crystal	symmetry	functional	computed onset above band gap [eV]	onset of direct absorption at 10 per μm [eV]	direct absorption at 589 nm [per μm]	efficiency of an ideal solar cell 0.5 μm thick by direct absorption [%]
orthorhombic ordered Sn0.5Ge0.5S	Pmn2_1, no. 31	r2SCAN+rVV10 shifted to the HSE06 gap	0.53	2.25	8.7	17.0